With HSE, we obtain for hexagonal Ge₅Sb₂Te₈ a calculated E_gap of 0.52 eV.
With r2SCANh, we obtain for Cs₂GePb (P4̄2c) a calculated E_gap of 1.55 eV.
Calculations on BiDy₃K₄S₈ (R3̄m) with HSE (remark: 4f levels left out) yield a calculated E_gap of 3.23 eV.
Calculations on AlBe₂F₇ (C2) with DD-RSH-CAM yield a calculated E_gap of 15.88 eV.
With HSE, we obtain for calcite-type gallium orthoborate (R3̄c) a calculated E_gap of 6.36 eV.
Calculations on BH₂NO (P2₁2₁2₁) with HSE06+D3 yield a calculated E_gap of 5.67 eV.
Calculations on F₃Sn (R3̄) with HSE yield a calculated E_gap of 4.46 eV.
Calculations on Tl4Ca3O9 (C2/m) with HSE yield a calculated E_gap of 1.67 eV.
With HSE, we obtain for InGa2N3 (Cmc21) a calculated E_gap of 2.19 eV.
Calculations on AlGaN₄SiZn (I4̄) with HSE yield a calculated E_gap of 4.49 eV.
Calculations on silver isocyanate (AgOCN) (P2₁/m) with HSE yield a calculated E_gap of 4.44 eV.
Calculations on L12 Ni3Ge (Pm-3m) with r²SCAN yield a calculated E_gap of 0.00 eV.
With HSE06 with spin-orbit coupling, we obtain for Al₃B₃H₃O₁₂Y (R3) a calculated E_gap of 7.57 eV.
With HSE, we obtain for IrNdOs₃Sb₁₂ (R3̄) (remark: 4f levels left out) a calculated E_gap of 0.41 eV.
With HSE, we obtain for wurtzite-stannite CZGS (Pmn2₁) a calculated E_gap of 1.83 eV. Experiment gives it a band gap of 2.0 eV (orthorhombic).
With r2SCAN+rVV10, we obtain for Rb2(OH)I (P4mm) a calculated E_gap of 3.35 eV.
Calculations on F₄Gd₄LaO₈Te₂Y₃ (P4mm) with HSE yield a calculated E_gap of 2.00 eV.
With r2SCANh, we obtain for zinc diphosphide (ZnP₂) (Pna2₁) a calculated E_gap of 2.19 eV. In the lab, ZnP2 (black modification (type 2)) shows a band gap of 1.6 eV (single crystal, 2 K, from C exciton series, E parallel to c).
With HSE, we obtain for O₂₄Te₇W (P1̄) a calculated E_gap of 3.18 eV.
With HSE, we obtain for NaSbSnZn (P2₁2₁2₁) a calculated E_gap of 0.56 eV.
With HSE, we obtain for In₂KSe₃TeTl (P2₁) a calculated E_gap of 2.45 eV.
Calculations on MoO₆SeZn (P2₁2₁2) with DD-r2SCANH with spin-orbit coupling yield a calculated E_gap of 5.25 eV.
Calculations on ferroelectric LiNbO3 (R3c) with HSE yield a calculated E_gap of 5.13 eV. Measurements on LiNbO3 (R3c) find an optical gap of 3.7 eV (298 K).
With r2SCAN+U, we obtain for Cs₂KNi₃O₆ (P6/mmm) a calculated E_gap of 1.55 eV.
With DD-RSH-CAM with spin-orbit coupling, we obtain for bismuth trioxide (Bi₂O₃) (Fd3̄m) a calculated E_gap of 4.28 eV. As measured, Bi2O3 (phase not stated) has a band gap of 2.8 eV (300 K, direct).
With HSE, we obtain for MgGa2N2 (R-3m) a calculated E_gap of 2.39 eV.
Calculations on NaLaZn2O4 (P21/c) with r²SCAN yield a calculated E_gap of 2.69 eV.
Calculations on O₇Pd₃Zn (Pnma) with HSE yield a calculated E_gap of 2.66 eV.
With HSEsol, we obtain for Bi2ZrTiO7 (P41) a calculated E_gap of 3.84 eV.
Calculations on Ni6TiO8 (Fm-3m) with r2SCAN+U+rVV10 yield a calculated E_gap of 3.42 eV.
With HSE, we obtain for BeO₃Si (Ibam) a calculated E_gap of 7.51 eV.
Calculations on Ba2SbF7 (P21/c) with r2SCAN+rVV10 yield a calculated E_gap of 4.79 eV.